| Crystal | Case | Method | Remark | Result |
|---|---|---|---|---|
| amorphous Si3N4 bearing 4.3 NH2 groups and 4.3 NH groups per square nanometer | surface N atom (bonded to 2 H and Si, and to Zr of the adsorbate; donating 2 H bonds to N; 0.8 Å below the adsorbate-free surface's top heavy atom) beside intact adsorbed ZrCp(NMe2)3, coverage 0.86 per nm² | HSE06 ΔSCF on r²SCAN+rVV10 geometries | its lab check passed, but had no case like this; one small patch, and a learned potential made the glass; the surface is metastable, as it has a lower form; partly dissociated, with a bond stretched by over 18%; a bond of the surface opens | core-level N 1s binding energy (from the vacuum level of the adsorbate-free surface, calibrated to one measured line) 402.77 eV; core-level N 1s binding-energy shift (relative to the substrate's own line) 1.70 eV |
| m-phase HfO2(010) film between TiN(001) contacts with 7.5 added oxygen atoms per square nanometer | N atom (bonded to 5 Ti at 2.08 to 2.13 Å; 2.4 Å into the electrode from the electrode's outer plane) in a stack | LAK ΔSCF on r²SCAN geometries | atoms' shifts narrowly missed their lab check; one small model of the interface | core-level N 1s binding energy (from the Fermi level, calibrated to one measured line) 396.51 eV; core-level N 1s binding-energy shift (relative to the mean line inside the electrode) -0.49 eV |
| TiN(111), with a full layer of O in the places of the next N | - | PBEsol ΔSCF on r²SCAN+rVV10 geometries | its lab check passed, but had no case like this; an idealized termination | core-level N 1s binding energy (interior line, in the bulk, from the Fermi level, calibrated to one measured line) 397.43 eV |
| OH-terminated amorphous SiO2 (4.1 OH nm⁻²) | N atom (in a molecule with no bond to the surface; bonded to H, C and Si) of intact adsorbed SiH2(NHtBu)2, coverage 0.69 per nm² | r²SCAN ΔSCF on r²SCAN+rVV10 geometries | its lab check passed, but had no case like this; one small patch, and a learned potential made the glass; the surface is metastable, as it has a lower form | core-level N 1s binding energy (from the vacuum level of the adsorbate-free surface, calibrated to one measured line) 403.41 eV |
| Mo(110), with half a layer of O in threefold hollows (2×1) | N atom (bonded to 2 C and Zr, and to 2 Mo of the surface) of intact adsorbed Zr(NMe2)4, coverage 0.89 per nm² | RPBE ΔSCF on r²SCAN+rVV10 geometries | its lab check passed, but had no case like this; partly dissociated, with a bond stretched by over 18% | core-level N 1s binding energy (from the Fermi level, calibrated to one measured line) 398.50 eV |
| pristine ruthenium (0001) substrate | N atom (in C8H24N4Ta; bonded to 2 C and Ta, and to Ru of the surface; N-C 1.46 Å, N-Ta 2.32 Å, N-surface Ru 2.15 Å) of reacted Ta(NMe2)5 (split into C8H24N4Ta (on Ru) and C2H6N (on Ru)), coverage 0.99 per nm² | PBEsol ΔSCF on r²SCAN+rVV10 geometries | its lab check passed, but had no case like this; other products may be lower | core-level N 1s binding energy (from the Fermi level, calibrated to one measured line) 398.68 eV |
| pristine CoSi2(111) terminated by a complete Si–Co–Si triple layer | N atom (in C8H21N2Si; bonded to H, C and Si, and to Si of the surface) of reacted SiH2(NHtBu)2 (split into C8H21N2Si (on Co and Si) and H (on Co and Si)), coverage 0.91 per nm² | r²SCAN ΔSCF on r²SCAN+rVV10 geometries | its lab check passed, but had no case like this; other products may be lower | core-level N 1s binding energy (from the Fermi level, calibrated to one measured line) 398.83 eV |
| amorphous HfO2 with 6.7 OH per nm² | N atom (bonded to H and 2 C, and to Hf of the surface) of intact adsorbed HNMe2, coverage 0.84 per nm² | PBEsol ΔSCF on r²SCAN+rVV10 geometries | its lab check passed, but had no case like this; one small patch, and a learned potential made the glass | core-level N 1s binding energy (from the vacuum level of the adsorbate-free surface, calibrated to one measured line) 404.77 eV |
| (111) surface of iridium with 25% of its fcc hollows occupied by oxygen in a 2×2 superstructure | N atom (bonded to O, and to Ir of the surface) of intact adsorbed NO, coverage 0.98 per nm² | PBEsol ΔSCF on r²SCAN+rVV10 geometries | - | core-level N 1s binding energy (from the Fermi level, calibrated to one measured line) 400.85 eV |
| Si(100)-(2×1) with two Cl atoms per dimer, one at each end | N atom (in C4H12N2Sn; bonded to 2 C and Sn; N-C 1.45 Å, N-Sn 2.02 Å) of reacted Sn(NMe2)4 (split into C4H12Cl2N2Sn (with Cl2 from the slab, with no bond to the surface) and 2 × C2H6N (on Si)), coverage 0.85 per nm² | r²SCAN ΔSCF on r²SCAN+rVV10 geometries | its lab check passed, but had no case like this; other products may be lower | core-level N 1s binding energy (from the vacuum level of the adsorbate-free surface, calibrated to one measured line) 403.35 eV |
| all-amorphous Al2O3-on-InGaZnO4 stack | added N atom (bonded to 1 O at 1.54 Å, 1 Al at 1.87 Å, 1 Ga at 2.04 Å and 1 In at 2.27 Å; 0.1 Å into the amorphous InGaZnO4 from the interface) at an O vacancy with added N (charge +1; 0.1 Å into the amorphous InGaZnO4 from the interface) in a stack | HSE06 ΔSCF | atoms' shifts narrowly missed their lab check; one small model of the interface; includes a wider rearrangement of the stack | core-level N 1s binding energy (from the valence band maximum of amorphous InGaZnO4, calibrated to one measured line) 396.71 eV |
| AlN(0001) surface with 3/4 of the topmost Al atoms terminated by NH2 and the remaining 1/4 by NH3 | surface N atom (bonded to 3 H and Al; donating 2 H bonds to N, donating an H bond to O; 0.1 Å below the adsorbate-free surface's top heavy atom) beside reacted hexafluoroacetylacetone (enol) (split into C5HF6O2 (with no bond to the surface) and H (on N)), coverage 1.00 per nm² | HSE06 ΔSCF on r²SCAN+rVV10 geometries | its lab check passed, but had no case like this; the slab has an unscreened polarization field; the slab's own field lowers the top's lines by roughly 0.55 eV against the substrate's; other products may be lower | core-level N 1s binding energy (from the vacuum level of the adsorbate-free surface, calibrated to one measured line) 403.08 eV; core-level N 1s binding-energy shift (relative to the substrate's own line) 2.32 eV |